formula  symmetry  case  theory  remark  result
CuPt4  I4/m, tetragonal  -  r2SCAN+rVV10  -  near-Fermi-level density of states (DOS, window half-width ≈ 0.2 eV) 1.159 states/eV per atom
Mo8Nb3W (001) surface  Immm, orthorhombic  9.5 Å thin film  DFT-r2SCAN  -  E_vac − E_F 4.1 eV
Li2Nb2SSe3 (11-20) surface  P3m1, trigonal  3.4 Å thin film  HISS  doubtful: it includes the strain energy of another functional's geometry  surface formation energy 1.0 J/m²
Cu2Nb  -  (110) slab, slab thickness ca. 10 Å, Miller indices {100} in the underlying cubic lattice, Ag substitution at the outermost Cu positions  DFT-r2SCAN  -  E_vac − E_F 4.6 eV
RuCo2CuAl4  C2/m  Ir substituting for Co, 1 in 8  DFT-r2SCAN  -  near-Fermi-level density of states (DOS, window half-width ≈ 0.4 eV) 0.343 states/eV per atom
Cd2Mg2Se3Te  Cm, monoclinic  -  DFT-r2SCAN  -  a-axis lattice constant 14.46 Å; unit-cell parameter b 4.364 Å; c-axis length 7.511 Å
Pt3RhSc3  R-3, rhombohedral  -  HSE12s  -  near-Fermi-level density of states (DOS, window half-width ≈ 0.4 eV) 0.379 states/eV per atom
NbW2MoS8  Pmm2  -  r2SCAN+rVV10  -  near-Fermi-level density of states (DOS, window half-width ≈ 0.4 eV) 0.271 states/eV per atom